Calculated properties

According to rev-vdW-DF2, the reaction MoO(acac)2* → Mo(acac)2* + O* on Mo(321) (acac: acetylacetonate) has a transition-state Mo–O bond length for the bond being broken of 2.68 Å, a TS imaginary mode frequency with a frozen slab (absolute value) of 186 cm^-1, a q$_{Bader}$(ads) at the TS of -3.40 e and a zero-point vibrational energy correction to the forward reaction barrier of -0.03 eV.

At the rev-vdW-DF2 level, the reaction Mo(OH)Cl2* → MoCl2* + OH* on Mo/N-terminated β-Mo2N(001) shows a transition-state Mo–O bond length for the bond being broken of 3.42 Å, a TS imaginary mode frequency with a frozen slab (absolute value) of 106 cm^-1, a q$_{Bader}$(ads) at the TS of -1.16 e and a zero-point vibrational energy correction to the forward reaction barrier of -0.04 eV.